* CuAgCo2 (space group #160): TM electronic density of states near the Fermi level (within about 0.2 eV) 0.551 states/eV per atom, average vF 5.008 10⁵ m/s, spin polarisation in the vicinity of the Fermi level -46.29 %, maximum atom-resolved spin moment 1.758 Bohr magnetons
* VCoPtPd (space group I-4m2), Fe substituting for Co, 1 in 8: PET-OMat-S (machine-learned potential) substitution energy -0.04 eV
* AlIn3As4(11-20) surface (space group #156), d_slab = 10.5 Å: LDA ionization potential (IP) 5.18 eV
* GaRhV2 (space group #139), In at the Ga position (In_{Ga}), 1-in-8 replacement: r2SCAN electronic density of states near the Fermi level (within about 0.4 eV) 0.685 states/eV per atom